Cu$_4$Zn$_5$(100) slab (I4/mmm), 7.9 Å thick film / SCAN+rVV10 / calculated band-gap energy 0.0 eV
ZrO$_2$ (zirconium dioxide) (Pca2$_1$), (110)-oriented surface, 10.9 Å thick film / HSEsol / calculated band-gap energy 5.1 eV; vs experiment: bulk ZrO2 (phase not stated): band gap 5.8 eV (indirect)
RbAuC$_2$(110) slab (P4/mmm), 6.3 Å thick film / SCAN / calculated band-gap energy 2.5 eV
MgPb7Se4S4 (Cm) / r²SCAN / calculated band-gap energy 0.9 eV
BeZn$_2$SSe$_2$ (Imm2) / HSE / calculated band-gap energy 3.1 eV
double perovskite La2NiRuO6 / r²SCAN / calculated band-gap energy 0.3 eV
SnGe2SeTe2 (Cm) / GGA-PBEsol / calculated band-gap energy 0.2 eV
Mg$_8$Au$_3$Sn$_2$ (Cmmm) / r2SCAN-L / calculated band-gap energy 0.0 eV